PBE0-D3(BJ)//ωB97X-D3(BJ) predicts that the gas-phase dissociation c-Si5H10 → H9Si5 (SMILES [SiH]1[SiH2][SiH2][SiH2][SiH2]1) + H (parent molecule: cyclopentasilane) (remark: not checked against measurements) has a bond dissociation energy (BDE) at 0 K of 3.45 eV.

r2SCAN+rVV10 predicts that the removal of one surface atom as Ni(g) on N-covered Ni(100) at a coverage of 4.2 N atoms/nm², starting from the clean surface (0.96 nm^2 surface supercell) (remark: not checked against measurements; an upper bound; its electronic state is in doubt) has a ΔE_removal at the most favorable site found, with any ligands drawn from the surface of 5.94 eV.

HSE06 on r2SCAN geometries gives an excess Mo atom in non-crystalline Ga₂O₃ (ensemble mean over amorphous models, lowest-energy site in each) (remark: not checked against measurements; a learned potential made the glass) a transition level (5+/4+) above Ev of 1.35 eV.

r²SCAN gives an O atom (bonded to 2 In and 1 Zn at 1.99 to 2.09 Å) in amorphous InGaZnO4 of low density (4.75 g/cm³) (defect-free, quenched sample 7) (remark: such values missed their lab check; a learned potential made the glass) an electric quadrupole coupling constant C_Q of the O-17 nucleus of 4.74 MHz and an electric field gradient asymmetry parameter of 0.81.

LC-ωPBE-D3(BJ)/SMD//B3LYP-D4 with no outer waters predicts that the aqueous conversion of [ZnF2(H2O)4] (octahedral, singlet) to [ZnF2(H2O)2] (tetrahedral, singlet) (H₂O(l) used to balance the equation) (remark: not checked against measurements) has a standard Gibbs free energy change at 25 °C of -18.3 kJ mol⁻¹.

r²SCAN gives an O atom (bonded to 2 Ga at 1.77 to 1.80 Å) in amorphous Ga₂O₃ (defect-free quenched configuration #4) (remark: such values missed their lab check; a learned potential made the glass) an electric quadrupole coupling constant C_Q of the O-17 nucleus of -4.34 MHz and an electric field gradient asymmetry parameter of 0.86.

LDA predicts that polar orthorhombic (Pca21) Hf₀.₅Zr₀.₅O₂ with Ce on 6.25% of the cation sites (ε_biax = +3%, (111) film, one Hf₁₅Zr₁₅Ce₂O₆₄ SQS, monodomain, axes: 1 long, 3 along P (P = 0 in fluorite)) (remark: not checked against measurements) has a piezoelectric modulus d33,f of a laterally clamped film along the surface normal of 0.47 pm/V.

optB88-vdW//r2SCAN+rVV10 gives the reaction RuO4 → RuO4* (in which the surface's Si-N bond parts) at a full inhibitor layer of butylamine (bound by BuNH2 → C4H11N*; 1.7 per nm²) on amorphous Si3N4 with 4.3 NH2 and 4.3 NH per nm² (1.16 nm² cell) (remark: not checked against measurements; from a constrained structure, not a true saddle; its edge-sharing tetrahedra may be unusually reactive; one patch of a glass that a learned potential made; the slab has a lower form) a transition-state energy relative to the separated reactants of 2.98 eV and a change in transition-state energy on inhibition, inhibited minus uninhibited, most favourable site on each surface of 2.80 eV.

ωB97M-V//ωB97X-D3(BJ) predicts that the gas-phase dissociation SnH2(NMe2)2⁺ → SnH(NMe2)2 + H⁺ (remark: not checked against measurements) has a ΔE_diss(0 K) of 9.22 eV.

DD-r2SCAN predicts that Mo on Hf's site in monoclinic HfO2 [P21/c] (net spin 1 μB at charge +1 and 2 μB at charge 0) (remark: such values missed their lab check) has an energy released on relaxing charge state +1 from the equilibrium geometry of charge state 0 to its own of 1.01 eV, a Huang–Rhys factor in charge state +1, starting from the geometry of charge state 0 of 20, an effective mode energy in charge state +1, one-dimensional +1/0 configuration coordinate of 43 meV, an energy released on relaxing charge state 0 from the equilibrium geometry of charge state +1 to its own of 1.09 eV, a Huang–Rhys factor in charge state 0, starting from the geometry of charge state +1 of 22 and an effective mode energy in charge state 0, one-dimensional +1/0 configuration coordinate of 43 meV.

rev-vdW-DF2//r2SCAN+rVV10 predicts that the reaction H* + H* → H2(g) (recombinative desorption) at two top atoms that surface each other across a trough (Ga-H and As-H) on otherwise bare GaAs(110) (periodic surface cell, 1.35 nm²) (remark: not checked against measurements) has a reaction energy to the separated products of -0.32 eV, a reaction energy with products still adsorbed of -0.38 eV and a product desorption energy of 0.06 eV.

LAK on r2SCAN geometries gives an In atom (bonded to 5 O; 3.72 Å from the defect) at an O vacancy holding one H (charge +1; as H on metal; the missing O was bonded to 1 In, 1 Ga and 1 Zn; nearest metals Zn at 1.8 Å, Ga at 2.0 Å, In at 2.7 Å, Zn at 3.3 Å and Zn at 3.4 Å) in amorphous indium gallium zinc oxide with an atomic ratio of In:Ga:Zn = 5:1:6 (remark: such values missed their lab check, which had only other elements; a learned potential made the glass) a ¹¹⁵In NQCC (C_Q) of -254 MHz.